When Sn₂ZrO₆ (space group Pmn2₁, #31) is calculated with r²SCAN, the bulk modulus is 208 GPa.
We ran r²SCAN on BeIr₄Si₂ (space group Pnma, #62) and found that its bulk modulus is 273 GPa.
We ran r²SCAN+D4 on GaVO4 (space group C2221) and found that its bulk modulus is 7 GPa.
We ran r²SCAN on Ag₆PdLi (space group Fm3̄m, #225) and found that its bulk modulus is 100 GPa.